{"formula": "trigonal selenium", "case": "+0.75% uniaxial strain along [1-100]", "xc": "r2SCAN+D3(BJ)", "remark": "doubtful: it relaxed to a cell whose proportions differ from the given one's by over 8%", "lowest zone-center optical phonon frequency (negative if imaginary) [cm-1]": 105.9}
{"formula": "Pb₆S₃SeTe₂", "sg": "C2/m", "xc": "PBEsol", "lowest zone-center optical phonon frequency (negative if imaginary) [cm-1]": 26.91}
{"formula": "SnPb₃STe₃", "sg": "R3m", "case": "+2% uniaxial strain along [0001], other dimensions held", "xc": "PET-OMAD-S (machine-learned potential)", "lowest zone-center optical phonon frequency (negative if imaginary) [cm-1]": 28.59}
{"formula": "ZnHf₂La", "sg": "P4/mmm", "xc": "AM05", "lowest zone-center optical phonon frequency (negative if imaginary) [cm-1]": 72.04}
{"formula": "Nb₅As₂P₃", "sg": "P6̄m2", "xc": "PET-OMat-S (machine-learned potential)", "lowest zone-center optical phonon frequency (negative if imaginary) [cm-1]": 89.88}
{"formula": "MgCaSbH", "sg": "P4/nmm", "case": "on the lattice of CaMgBiH", "xc": "HSE06", "lowest zone-center optical phonon frequency (negative if imaginary) [cm-1]": 73.28}
{"formula": "Al₄PSb₃", "sg": "I4̄2m", "xc": "vdW-DF2", "lowest zone-center optical phonon frequency (negative if imaginary) [cm-1]": 79.63}
{"formula": "NbCo5", "sg": "P-62m", "case": "on the lattice of MnCo5", "xc": "r²SCAN", "remark": "doubtful", "lowest zone-center optical phonon frequency (negative if imaginary) [cm-1]": 129.9}
{"formula": "HfTa2C3", "sg": "Immm", "xc": "HSE06", "lowest zone-center optical phonon frequency (negative if imaginary) [cm-1]": 127.1}
{"formula": "rock-salt cadmium sulfide", "case": "-1% biaxial strain in the (110) plane", "xc": "LDA", "lowest zone-center optical phonon frequency (negative if imaginary) [cm-1]": 142.8}
{"formula": "Zr2CoNi", "sg": "P21/m", "xc": "PET-OMAD-S (machine-learned potential)", "lowest zone-center optical phonon frequency (negative if imaginary) [cm-1]": 106.2}
{"formula": "CaCsRbH₄", "sg": "I4mm", "xc": "BLYP", "lowest zone-center optical phonon frequency (negative if imaginary) [cm-1]": 51.50}